Simulation summary

- FeSn4 [P4/mmm, No. 123]: r²SCAN width of the hyperbolic range of photon energy 0.00 eV, chroma C* 1, lightness L* 88, redness a* 0.00, yellowness b* -1, least plasma energy over polarisations 4.27 eV
- AuGaZr [P-6m2, No. 187]: r2SCAN, for the best-conducting or the mean polarisation (remark: above a zero of ε1 at 0.43 eV that is too damped to count) energy of the lowest plasmon for the best-conducting or the mean polarisation 14.01 eV
- F6SbTl(01-12) [R-3m, No. 166]: r2SCAN+rVV10 surface energy 0.22 J/m²
- CuMnGaS3 [Cm], temperature: 600: Boltzmann equation in r2SCAN mean width of the phonons, as a share of their frequency, at 600 K by the Boltzmann equation in r2SCAN 5.80 %
- La3LiSe4 [Pm-3m, No. 221], wavelength: 633, thickness: 10: PBEsol, for the best-conducting or the mean polarisation photon energy at which transitions between bands give an ε2 of 1 for the best-conducting or the mean polarisation 1.02 eV
- BaPtO3 [P63mc]: r²SCAN density 8.07 g/cm³, energy above competing phases 23 meV/atom, cohesive energy 4.96 eV/atom
- Bi2Cs2Pd [Cmcm, No. 63]: HSE06 volume 42.4 Å³ per atom
- Al2C3Th2 [Pnnm, No. 58]: PBEsol volume 15.4 Å³ per atom